DFT results

According to harmonic transition-state theory on optB88-vdW//rev-vdW-DF2, Al(CH3)Br2* dissociation into AlBr2* and CH3* on W(110) (remark: the same calculation in rev-vdW-DF2 missed its lab check on barriers; a bond is so stretched that an adsorbate may be little more than its pieces; only an estimate, as no saddle converged; a reactant or product has no intact minimum) has a log10 k_b (s⁻¹ per site, unit coverages) at 300 °C of -4.8. At the RPBE level, interfacial Ni in the Cu(111)/Ta-TaN(0001) coincidence interface (Ta-terminated TaN, WC structure type) (areal solute density 1/0.66 nm⁻², commensurate 4:3 surface cells, θ = 30°, ε(TaN) = -0.6%, -0.6%) (remark: the same calculation in r2SCAN missed its lab check; an idealized interface, with no sites tried inside the TaN; the conductor would break within itself first) shows a Rice-Wang strengthening energy per solute atom (positive = strengthening, negative = embrittling), solute remaining on the TaN surface of -0.24 eV. At the transition-state theory on r²SCAN+rVV10 level, MoO2Cl2 adsorbed on a full inhibitor layer of diethyl sulfide (bound by Et2S → C2H5S* + C2H5*; 2.6 per nm²), less one molecule per cell, on bare Mo(110) (1.54 nm² cell, gas at 10 Pa) (remark: not checked against measurements; the reference layer relaxed to a lower form; with estimated vibrations) shows a base-10 logarithm of the equilibrium fractional coverage of the intact adsorbate at 400 °C, without reactions of 0.0. At the HISS level, near-interface N vacancy in Si3N4/Si(001) (2.1 Å into the amorphous Si3N4 from interface 1, total charge +1, reaction: among the atoms of the N vacancy + H2, a step that breaks Si-Si and H-H and forms Si-H and Si-H) (remark: one path at one site in one model; not checked against measurements) shows an E_FS − E_IS of -1.48 eV.